Compound & Symmetry & Functional & Result \\
\hline
Os$_{2}$AcTl$_{3}$O$_{9}$ & P$\bar{3}$m1, no. 164 & r2SCAN meta-GGA & zz component of the Os electric-field-gradient tensor in its principal axis system 5.18 ×10²¹ V/m²; (V$_{xx}$ − V$_{yy}$)/V$_{zz}$ at the Os site 0.06; Os quadrupolar coupling magnitude 108 MHz; highest zero-field quadrupole resonance frequency of the Os nuclei 53.8 MHz \\
ordered Mg$_{0.5}$Hg$_{0.5}$Te & C2/c, no. 15 & r²SCAN+rVV10 & zz component of the Hg electric-field-gradient tensor in its principal axis system -57.3 ×10²¹ V/m²; (V$_{xx}$ − V$_{yy}$)/V$_{zz}$ at the Hg site 0.12 \\
Pt$_{4}$Pd$_{4}$Mo & I4/mmm, no. 139 & r2SCAN meta-GGA & zz component of the Pt electric-field-gradient tensor in its principal axis system 11.2 ×10²¹ V/m²; (V$_{xx}$ − V$_{yy}$)/V$_{zz}$ at the Pt site 0.16 \\
IrRh$_{5}$V$_{6}$ & C2/m, no. 12 & r2SCAN meta-GGA & zz component of the Ir electric-field-gradient tensor in its principal axis system 6.34 ×10²¹ V/m²; (V$_{xx}$ − V$_{yy}$)/V$_{zz}$ at the Ir site 0.94; Ir quadrupolar coupling magnitude 125 MHz; highest zero-field quadrupole resonance frequency of the Ir nuclei 71.3 MHz \\
Au$_{2}$PtMg$_{8}$ & C2/m, no. 12 & r2SCAN meta-GGA & zz component of the Pt electric-field-gradient tensor in its principal axis system -6.98 ×10²¹ V/m²; (V$_{xx}$ − V$_{yy}$)/V$_{zz}$ at the Pt site 0.29; zz component of the Au electric-field-gradient tensor in its principal axis system 8.97 ×10²¹ V/m²; (V$_{xx}$ − V$_{yy}$)/V$_{zz}$ at the Au site 0.83; Au quadrupolar coupling magnitude 119 MHz; highest zero-field quadrupole resonance frequency of the Au nuclei 65.8 MHz \\
Pt$_{2}$PdRh & R$\bar{3}$m, no. 166 & r2SCAN meta-GGA & zz component of the Pt electric-field-gradient tensor in its principal axis system 2.54 ×10²¹ V/m²; (V$_{xx}$ − V$_{yy}$)/V$_{zz}$ at the Pt site 0.00 \\
AuK$_{4}$CsAs$_{2}$ & P6$_{3}$/mmc, no. 194 & r²SCAN+rVV10 & zz component of the Au electric-field-gradient tensor in its principal axis system -59.2 ×10²¹ V/m²; (V$_{xx}$ − V$_{yy}$)/V$_{zz}$ at the Au site 0.00 \\
ordered Mg$_{0.5}$Hg$_{0.5}$S & P3m1, no. 156 & r2SCAN meta-GGA & zz component of the Hg electric-field-gradient tensor in its principal axis system -1.65 ×10²¹ V/m²; (V$_{xx}$ − V$_{yy}$)/V$_{zz}$ at the Hg site 0.00 \\
Hg$_{2}$K$_{2}$Rb$_{2}$O & C2/m, no. 12 & r2SCAN meta-GGA & zz component of the Hg electric-field-gradient tensor in its principal axis system 5.50 ×10²¹ V/m²; (V$_{xx}$ − V$_{yy}$)/V$_{zz}$ at the Hg site 0.84; Hg quadrupolar coupling magnitude 51.4 MHz; highest zero-field quadrupole resonance frequency of the Hg nuclei 28.6 MHz \\
TaV5Ir2 & P-4m2 & r2SCAN meta-GGA & zz component of the Ir electric-field-gradient tensor in its principal axis system -3.41 ×10²¹ V/m²; (V$_{xx}$ − V$_{yy}$)/V$_{zz}$ at the Ir site 0.10 \\
Pt2IrSe6 & C2/m & r²SCAN+rVV10 & zz component of the Ir electric-field-gradient tensor in its principal axis system 13.6 ×10²¹ V/m²; (V$_{xx}$ − V$_{yy}$)/V$_{zz}$ at the Ir site 0.39; Ir quadrupolar coupling magnitude 268 MHz; highest zero-field quadrupole resonance frequency of the Ir nuclei 137 MHz \\
InPt$_{4}$Pr & F$\bar{4}$3m, no. 216 & r2SCAN meta-GGA & zz component of the Pt electric-field-gradient tensor in its principal axis system -30.0 ×10²¹ V/m²; (V$_{xx}$ − V$_{yy}$)/V$_{zz}$ at the Pt site 0.00 \\
Pt$_{2}$CoV & P4/mmm, no. 123 & r2SCAN meta-GGA & zz component of the Co electric-field-gradient tensor in its principal axis system -0.06 ×10²¹ V/m² \\
IrCa$_{2}$B$_{10}$ & Pbam, no. 55 & r2SCAN meta-GGA & zz component of the Ir electric-field-gradient tensor in its principal axis system -28.4 ×10²¹ V/m²; (V$_{xx}$ − V$_{yy}$)/V$_{zz}$ at the Ir site 0.86 \\
SnHgBaS$_{4}$ & Pnn2, no. 34 & r²SCAN+rVV10 & zz component of the Hg electric-field-gradient tensor in its principal axis system -51.9 ×10²¹ V/m²; (V$_{xx}$ − V$_{yy}$)/V$_{zz}$ at the Hg site 0.36; Hg quadrupolar coupling magnitude 486 MHz; highest zero-field quadrupole resonance frequency of the Hg nuclei 248 MHz \\
PtRuY$_{2}$ & P4/mmm, no. 123 & r2SCAN meta-GGA & zz component of the Pt electric-field-gradient tensor in its principal axis system -17.0 ×10²¹ V/m²; (V$_{xx}$ − V$_{yy}$)/V$_{zz}$ at the Pt site 0.00 \\
Pt$_{2}$Zr & I4/mmm, no. 139 & r2SCAN meta-GGA & zz component of the Pt electric-field-gradient tensor in its principal axis system -24.7 ×10²¹ V/m²; (V$_{xx}$ − V$_{yy}$)/V$_{zz}$ at the Pt site 0.00 \\
CaAuSn & Imm2 & r2SCAN meta-GGA & zz component of the Au electric-field-gradient tensor in its principal axis system 39.2 ×10²¹ V/m²; (V$_{xx}$ − V$_{yy}$)/V$_{zz}$ at the Au site 0.05; Au quadrupolar coupling magnitude 518 MHz; highest zero-field quadrupole resonance frequency of the Au nuclei 259 MHz \\
PbNa$_{2}$F$_{4}$ & Fd$\bar{3}$m, no. 227 & r2SCAN meta-GGA & zz component of the Pb electric-field-gradient tensor in its principal axis system 0.00 ×10²¹ V/m² \\
La4Au2N & Cmce & r2SCAN meta-GGA & zz component of the Au electric-field-gradient tensor in its principal axis system -25.9 ×10²¹ V/m²; (V$_{xx}$ − V$_{yy}$)/V$_{zz}$ at the Au site 0.76; Au quadrupolar coupling magnitude 343 MHz; highest zero-field quadrupole resonance frequency of the Au nuclei 187 MHz \\
Mg5Pt4Au & P4/mmm & r2SCAN meta-GGA & zz component of the Au electric-field-gradient tensor in its principal axis system 10.1 ×10²¹ V/m²; (V$_{xx}$ − V$_{yy}$)/V$_{zz}$ at the Au site 0.00; Au quadrupolar coupling magnitude 133 MHz; highest zero-field quadrupole resonance frequency of the Au nuclei 66.5 MHz \\
ordered Hg$_{0.5}$Cd$_{0.5}$Se$_{2}$C$_{2}$N$_{2}$ & I$\bar{4}$, no. 82 & r2SCAN meta-GGA & zz component of the Hg electric-field-gradient tensor in its principal axis system 5.97 ×10²¹ V/m²; (V$_{xx}$ − V$_{yy}$)/V$_{zz}$ at the Hg site 0.00; Hg quadrupolar coupling magnitude 55.8 MHz; highest zero-field quadrupole resonance frequency of the Hg nuclei 27.9 MHz \\
Sr2BiOsO6 & C2/m & r2SCAN meta-GGA & zz component of the Bi electric-field-gradient tensor in its principal axis system -1.32 ×10²¹ V/m²; (V$_{xx}$ − V$_{yy}$)/V$_{zz}$ at the Bi site 0.69 \\
Ni3Pt & Pnma & r2SCAN meta-GGA & zz component of the Pt electric-field-gradient tensor in its principal axis system 1.81 ×10²¹ V/m²; (V$_{xx}$ − V$_{yy}$)/V$_{zz}$ at the Pt site 0.67 \\